HSE06 gives Mg2TeS (I-42d) a calculated VBM–CBM gap of 3.40 eV.

r²SCAN+U+rVV10 predicts that AlO₃V (011̄) (R3̄) has an E_surf of 1.80 J m⁻².

r²SCAN gives Si₂Ta₃Ti (111) (Fmm2) an E_surf of 2.62 J m⁻².

r²SCAN gives CN₂Zn (I4̄2d) an equilibrium crystal shape (ECS) elongation of 2.83, a flatness of the equilibrium crystal shape of 1, a fraction of the Wulff shape covered by the predominant {hkl} family of 66 %, a Wulff-averaged surface energy of 0.55 J m⁻², a 5 nm particle formation energy of -0.078 eV/atom and an ECS sphericity of 0.78.